{"formula": "fragmentation of adsorbed CH3CNCH(CH2)CH2 into CH2CH(CH2)N and CH3C adspecies on Al-terminated NiAl(100)", "xc": "rev-vdW-DF2", "TS N···C distance (bond cleavage) [angstrom]": 2.24, "magnitude of the imaginary vibrational wavenumber at the saddle point, slab kept rigid [cm^-1]": 245, "Bader charge on the adsorbate in the transition state (net) [e]": -3.77, "E_ZPE(TS) − E_ZPE(IS) [eV]": -0.09}